AlW$_{3}$Nb$_{2}$ (R$\bar{3}$m, rhombohedral) was studied in HSE12s, where its density of states within about 0.2 eV of the Fermi level equals 0.454 states/eV per atom.

Within r²SCAN, Ni$_{2}$Ta$_{5}$ (I4/mmm, tetragonal) (on the lattice of Ta5Pd2) is found to have a mean distance to the nearest neighbour of 2.761 Å and a mean distance from the Ni site to its 14 nearest neighbours of 2.886 Å.

SiGe$_{4}$C (P3m1, trigonal) (at 4.5 GPa) was studied in PBEsol, where its lowest optical phonon at the zone centre (negative if imaginary) equals 57.03 cm⁻¹.

ordered In$_{0.2}$Al$_{0.8}$P (Imm2, orthorhombic) was studied in AK13, where its theoretical band gap equals 2.7 eV.

Cu$_{3}$AgNi (Imm2, orthorhombic) (+3% biaxial strain in the (001) plane) was studied in PBEsol, where its theoretical band gap equals 0.0 eV.

Within r²SCAN, SnCaK$_{2}$GeS$_{4}$ (Cm, monoclinic) (remark: doubtful: the cell and its end members may not have kept one structure) is found to have an energy of mixing from K2CaSn2S4 and K2CaGe2S4 in the C2/m structure of 1.928 meV/atom.

Within rSCAN, InZnSrSi$_{2}$ (Imm2, orthorhombic) is found to have a volume of 22 Å³ per atom.

Within r2SCAN+SOC, CsSnFBr2 (P21/m) is found to have a volume of 32 Å³ per atom.

Within PBEsol, pyrite-type GeN2 (Pa-3) (+1% biaxial strain in the (001) plane) (remark: without LO-TO splitting) is found to have a highest zone-center phonon frequency of 981 cm⁻¹.

Within r2SCAN+D3(BJ)-ATM, Zr$_{3}$S$_{3}$Se$_{2}$Te (Cm, monoclinic) (-1.5% biaxial strain in the (001) plane) is found to have a density of states within about 0.2 eV of the Fermi level of 0.083 states/eV per atom, an energy relative to the unstrained cell of 5.239 meV/atom and a mean in-plane stress, positive in tension of -2.081 GPa.

AlCsTe$_{2}$ (Ama2, orthorhombic) was studied in r²SCAN, where its mean electron effective mass equals 0.68 electron masses.

VSn (I4/mmm) was studied in r²SCAN, where its lattice constant a equals 3.191 Å, its lattice constant c equals 14.93 Å, its density equals 7.411 g/cm³, its mean distance to the nearest neighbour equals 2.686 Å and its mean distance from V to its 13 nearest neighbours equals 2.856 Å.